Compound & Symmetry & Case & Theory & Remark & Result \\
\hline
H at an interstitial site in amorphous Ga-Zn oxide (Ga:Zn = 1:5 at. ratio) & - & 150-atom sample no. 6, Fermi level at the conduction band minimum, against ½H2 & HISS & a learned potential made the glass; not checked against measurements & lowest formation energy over sites at charge -1, considering only hydride configurations at -1 0.33 eV \\
reaction Ru(MeCp)2* + O* → Ru(MeCp)* + cyclo[C(CH3)(O)CHCHCHCH]* on Ru(0001) & - & - & RPBE//rev-vdW-DF2 & this method puts whole depositions too far uphill & ΔE$_{rxn}$ (species adsorbed separately) -0.42 eV \\
α-cristobalite SiO$_{2}$(101) at a single-silanol coverage of 4.9 groups/nm² & - & etch step (*O)3ZrF + HF(g) → (*O)2ZrF2···*OH (HF adding across the Zr-O back bond; Zr in place of the reacting Si atom), 1.63 nm² cell & transition-state theory on HSE06-D3(BJ)//r2SCAN+rVV10 with a CCSD(T) cluster correction & r2SCAN+rVV10 missed its lab check on barriers; a lower adsorbed state, with the proton already passed, may exist; a lower path may exist & log10(k/s⁻¹) for barrier crossing from the adsorbed state at 25 °C 5.1; log10(k/s⁻¹) for barrier crossing from the adsorbed state at 250 °C 8.5; log10(k/s⁻¹) for barrier crossing from the adsorbed state at 600 °C 10.4 \\
dissociative electron attachment to gas-phase PtCl2(CO) yielding PtCl(CO)⁻ + Cl & - & - & CCSD(T)//ωB97X-D3(BJ) & not checked against measurements & thermodynamic energy threshold E$_{thr}$ at 0 K -1.20 eV \\
surface reaction CpAl(CH$_{3}$CH(CH$_{2}$)CH$_{3}$)2(ads) → Al(CH$_{3}$CH(CH$_{2}$)CH$_{3}$)2(ads) + Cp(ads) on Al/Rh-terminated RhAl(110) & - & - & optB88-vdW//rev-vdW-DF2 & the same calculation in rev-vdW-DF2 missed its lab check; no saddle was found on the path & E$_{a}$ along the proposed path (from the adsorbed reactant) 0.00 eV; peak energy of the proposed reaction pathway with respect to the gaseous reactant -2.47 eV \\
an intermediate of the gas-phase ligand exchange RhCl(CO)2 + SiH(CH3)3 → RhH(CO)2 + SiCl(CH3)3 & - & singlet, whose only reacting bonds are the old Rh-Cl and the new Rh-H & PW6B95-D3(BJ)//ωB97X-D3(BJ) & not checked against measurements & enthalpy relative to the separated reactants at 298 K -86.4 kJ/mol \\
Y on S's site in free-standing monolayer 2H-MoS2 & - & - & r2SCAN+rVV10 & such values missed their lab check & (0/+) charge transition level above the VBM 0.43 eV; (0/+) charge transition level below the CBM 1.34 eV; defect level ε(+1/0) with respect to the vacuum level -5.73 eV; (−/0) charge transition level above the VBM 1.49 eV; (−/0) charge transition level below the CBM 0.28 eV; defect level ε(0/-1) with respect to the vacuum level -4.67 eV \\
the reaction CHOH* → HCO* + H* on Si-terminated tetragonal MoSi2(112) & - & - & optB88-vdW//rev-vdW-DF2 & not checked against measurements; the surface itself rearranges & ΔE$_{rxn}$ (species adsorbed separately) -0.64 eV \\
InGaZnO$_{4}$ with an amorphous structure & - & O atom (neighbours Ga at 1.85 Å (which has 4 O), Ga at 1.86 Å (4 O), Zn at 2.00 Å (4 O); 2.83 Å from the defect) at an O vacancy (charge +2; the missing O was bonded to 1 In and 2 Ga; nearest metals In at 2.1 Å, Ga at 2.6 Å, Ga at 2.7 Å, Ga at 2.8 Å and Zn at 3.0 Å), 1 eV broadening, energy scale calibrated to ZnO's measured peak & r2SCAN with a full core hole & such values missed their lab check; a learned potential made the glass; includes a lasting rearrangement of the glass & photon energy at which the O K-edge absorption cross section first reaches 0.25 Mb 532.55 eV; absorption-weighted mean photon energy ⟨E⟩ at the O K edge from 528 to 548 eV 538.60 eV; energy position of peak 1 of 3 in the O K-edge X-ray absorption near-edge structure 535.7 eV; hν at the 2nd of 3 O K-edge absorption maxima 540.6 eV; O K-edge absorption peak energy (3rd of 3 peaks) 544.8 eV \\
aqueous cleavage of the Ge-Ge bond of Ge(GeH3)(OH)2-GeH3 (a cluster model of germanium) by HF with HCl & - & 3 further explicit waters, etchant at 1 mol/L, its parts already together, associative path & LC-ωPBE-D3(BJ)/SMD//B3LYP-D4 & this method missed its lab check; ωB97M-V's barriers for Ge and SiGe are far above those from measured etch rates & Gibbs free energy barrier at 25 °C (largest rise from the reactants or any preceding minimum) 157.9 kJ/mol; decadic logarithm of the Eyring–Polanyi rate per bond in s⁻¹ at 25 °C with the pre-formed etchant complex at 1 mol dm⁻³ -14.9 \\
Si2N2O & Cmc21 & vacancy of N, charge +2, spin 1/2, about C1 symmetry, nucleus: O with 2 Si at 1.59 to 1.67 Å, 3.64 Å from the atom with the most spin & hybrid DFT (HSE06) & this charge is never the stable one & ¹⁷O HFC principal value A$_{ii}$ (lowest in magnitude) -37.7 MHz; intermediate-magnitude principal value of the ¹⁷O hyperfine tensor -38.2 MHz; oxygen-17 hyperfine interaction tensor eigenvalue farthest from zero -52.5 MHz; core-polarization contribution to the ¹⁷O isotropic hyperfine coupling constant 3.00 MHz \\
fluorinated m-ZrO$_{2}$($\bar{1}$11) with 18.0 F/nm² & - & ligand transfer F* + HCl → Cl* + HF, which hands Cl to a top Zr atom (originally bonded to 5 F and 3 O), 1.33 nm² cell & rev-vdW-DF2//r2SCAN+rVV10 & not checked against measurements; the starting site has a lower form; the surface is metastable, as it has a lower form & binding energy of the reactant on the surface before reaction (negative if bound) -0.28 eV \\
HF adsorbed on Si-terminated t-WSi$_{2}$(112) & - & - & RPBE//rev-vdW-DF2 & the same calculation in rev-vdW-DF2 missed its lab check on binding energies & ΔG of adsorption at 200 °C and a pressure of 10 Pa, harmonic adsorbate model 0.85 eV; ΔG of adsorption at 300 °C and a pressure of 10 Pa, harmonic adsorbate model 1.04 eV; ΔG of adsorption at 400 °C and a pressure of 10 Pa, harmonic adsorbate model 1.23 eV \\
P-doped amorphous SiO2 (PSG) with eight Si atoms for every P atom (simulation cell Si$_{32}$P$_{4}$O$_{74}$) & - & one NH3 molecule, at one cell's lowest site, centred 2.41 Å from the nearest atom of the undisturbed glass, closest contact H to O 1.80 Å, at rest & r2SCAN+rVV10 & the glass is a bond-switching model & total Bader charge of the molecule 0.05 e; greatest distance between bonded atoms of the molecule 1.033 angstrom; maximum host-atom displacement 0.35 angstrom; distortion energy of the glass matrix 1.34 eV \\
gaseous Zr(NH2)2(NMe2)⁻ & - & singlet, anion of: diamido(dimethylamido)zirconium & ωB97X-D3(BJ) & - & ZPVE 3.453 eV \\
additional boron atom in the amorphous Ti$_{42}$C$_{17}$N$_{41}$ matrix & - & relaxed from the largest voids, mean over sites & DFT (r2SCAN) & not checked against measurements; a learned potential made the glass & E$_{sol}$ (ref. bulk B) -0.11 eV \\
gas-phase dissociation SiMe2F(NHSiMe3) → SiMeF(NHSiMe3) + CH3 & - & - & ωB97M-V//ωB97X-D3(BJ) & not checked against measurements & bond dissociation energy D_0 4.16 eV \\
scission of surface-bound CHCHCHCHCHCHCC into surface-bound CHCHCHCC and CHCHCH on Cu(111) & - & - & optB88-vdW//rev-vdW-DF2 & the same calculation in rev-vdW-DF2 missed its lab check & reaction barrier measured from the adsorbed reactant 1.44 eV \\
surface-fluorinated β-Ga$_{2}$O$_{3}$(010), 11.6 F nm⁻² & - & reaction GaCl* + F* + SiCl4(g) → GaCl2* + SiFCl3(g) at a top Ga atom (originally bonded to 3 F and 2 O), 1.37 nm² cell & HSE06-D3(BJ)//r2SCAN+rVV10 & not checked against measurements; a state may be metastable; the surface is metastable, as it has a lower form & ligand uptake energy (negative = exothermic) -0.60 eV \\
F on O's site in amorphous In-Ga-Zn oxide (In:Ga:Zn = 1:2:1) & - & at an O site originally bonded to Zn at 1.87 Å, Zn at 1.91 Å, In at 1.99 Å & HSE06 (relaxed in HSE06) & a learned potential made the glass; not checked against measurements; one site in one model; the ion has left its site, so it's more like an interstitial near a neutral vacancy; includes a lasting rearrangement of the glass & (−/+) charge transition level below the CBM -0.15 eV \\
Si(100)-(2×1), with one H on each dimer atom & - & reaction Hf(MeCp)2Me2 → Hf(MeCp)2Me* + Me* (opening one of the surface's Si-Si bonds; Hf(MeCp)2Me2 = dimethylbis(methylcyclopentadienyl)hafnium), 1.18 nm² cell & HSE06-D3(BJ)//r2SCAN+rVV10 & not checked against measurements; a structure isn't fully relaxed & reaction energy from the separated reactants to the adsorbed products -0.66 eV \\
cubic diamond (C) & - & arsenic at an interstitial site, charge +1, 2 unpaired electrons, no free-carrier scattering, 1e20 defects/cm³ & r2SCAN + T-matrix and Boltzmann transport & this method missed its lab check on dopants that give free carriers; leaves out scattering by the defect's spin or reorientation & lattice contribution to the thermal conductivity at 200 K 592 W/(m·K); lattice contribution to the thermal conductivity at 400 K 348 W/(m·K); lattice contribution to the thermal conductivity at 600 K 324 W/(m·K) \\
the gas-phase reaction Al(NEtMe)3 + NH3 → Al(NH2)(NEtMe)2 + HNEtMe & - & - & transition-state theory on r2SCAN-D4//PBE0-D3(BJ) & not checked against measurements; the saddle lies below the separated products; the reactants first form a complex; the barrier from the reactants' complex may be much higher & log10(k′/s⁻¹), with k′ the pseudo-first-order rate constant at 100 Pa co-reactant and 200 °C 6.6; log10(k′/s⁻¹), with k′ the pseudo-first-order rate constant at 100 Pa co-reactant and 300 °C 5.8; log10(k′/s⁻¹), with k′ the pseudo-first-order rate constant at 100 Pa co-reactant and 400 °C 5.2 \\
amorphous In-Zn oxide (In:Zn = 2:1) & - & Zn atom (bonded to 4 O; 3.67 Å from the defect) at interstitial H (charge -1; as H on metal; nearest metals In at 1.9 Å, In at 1.9 Å, In at 3.0 Å, In at 3.1 Å and In at 3.4 Å) & LAK on r2SCAN geometries & such values missed their lab check; a learned potential made the glass; the structure isn't a minimum in HSE06; usually not the lowest form at this charge & nuclear quadrupole coupling constant C_Q of ⁶⁷Zn 22.7 MHz \\
gas-phase reaction Zn(CF3)Cl → Zn(CF3) + Cl & - & - & a collision-limit estimate on CCSD(T)//PBE0-D3(BJ) & not checked against measurements & upper limit of log10 k∞ (k∞ in s⁻¹) at 200 °C -31.8; upper limit of log10 k∞ (k∞ in s⁻¹) at 300 °C -23.2; upper limit of log10 k∞ (k∞ in s⁻¹) at 400 °C -17.2 \\
Ge(Zr) substitutional point defect at the 180° domain wall with (010) wall plane in FE orthorhombic Pca2_1 ZrO$_{2}$ & - & with the tetragonal pattern reversed and the polar layers in register, which is locally Pbca, charge 0, defect at (0, 0, 0) of the non-polar parent's cell, one defect per 54 Å² of wall & r2SCAN+rVV10 & - & minimum bond length at Ge in the minimum-energy configuration at the domain wall 1.86 angstrom; net atomic charge of Ge from Bader analysis, most stable site at the DW 2.51 e; shortest bond length of Ge in the energetically favored domain 1.86 angstrom; Bader charge of Ge in its preferred domain 2.51 e \\
a-InGaZnO (In:Ga:Zn = 5:1:3) & - & In atom (neighbours O at 2.07, 2.16, 2.19, 2.27 and 2.32 Å; nearest metal Zn at 2.94 Å; 1.99 Å from the defect) at an O vacancy (charge +1; the missing O was bonded to 4 In; nearest metals In at 2.0 Å, In at 2.0 Å, In at 2.3 Å, In at 3.6 Å and In at 3.7 Å) & DFT (r2SCAN) & not checked against measurements; a learned potential made the glass; it may ionize in a larger cell; this method's Ga and In couplings were 30 to 70% too small in two measured radicals; the isotropic part lacks core polarization; this form is never the stable one in HSE06 & ¹¹⁵In Fermi contact hyperfine coupling 1203 MHz; ¹¹⁵In HFCC (smallest-magnitude principal component) 1166 MHz; middle eigenvalue of the In-115 hyperfine matrix (ordered by magnitude) 1169 MHz; largest-magnitude eigenvalue of the In-115 hyperfine matrix 1273 MHz \\
shorted PbTiO$_{3}$ FeCAP (P4mm phase, (001) orientation) with SrO-terminated SrRuO$_{3}$(001) on both sides & - & 17 cation planes thick, ending in TiO2, at -3% biaxial strain, cubic perovskite SrRuO3 strained to fit the film, abrupt single-domain model & spin-polarized r2SCAN+rVV10 on geometries relaxed without spin & the same calculation in HSE06 missed its lab check; sensitive to spin; carriers spilled into the film in r2SCAN+rVV10, so barriers and fields reflect a pinned band edge, not the interface & electron barrier height for polarization directed away from the interface 1.89 eV; Schottky barrier for electrons Φ$_{Bn}$ (P toward the contact) -0.50 eV; hole Schottky barrier height with polarization pointing away from the interface 0.13 eV; depth of the valence-band maximum below the electrode Fermi level (P toward the interface) 2.53 eV \\
fluorinated m-HfO$_{2}$($\bar{1}$11) with 18.3 F/nm² & - & ligand transfer F* + AlCl(CH3)2 → CH3* + AlFCl(CH3), which hands CH3 to a top Hf atom (originally bonded to 5 F and 3 O; already with 1 CH3 in place of as many F), 1.31 nm² cell & rev-vdW-DF2//r2SCAN+rVV10 & not checked against measurements; a surface atom is also pulled from its site; the starting surface has a lower form; the surface is metastable, as it has a lower form & reaction energy before product desorption, relative to the separated reactants -1.03 eV \\
TiCl$_{4}$ adsorbed at the bare (10$\bar{1}$0) facet of AlN & - & coverage 1.08 per nm², intact & r2SCAN+rVV10 & not checked against measurements; partly dissociated, with a bond stretched by over 18% & adsorption energy E$_{ads}$ (negative = exothermic) -4.75 eV \\
elementary step PFO* + * → PF* + O* on Rh(111) & - & - & RPBE//rev-vdW-DF2 & not checked against measurements & ΔE$_{rxn}$ (species adsorbed separately) 0.19 eV \\
silver–lead neutral-atom pair in isolation & - & lowest electronic state found, relative to the separate atoms & scalar-relativistic r2SCAN & not checked against measurements; lacks spin-orbit coupling, which matters here & E$_{int}$ at R = 2 Å 2.383 eV; E$_{int}$ at R = 2.2 Å -0.338 eV; E$_{int}$ at R = 2.4 Å -1.398 eV \\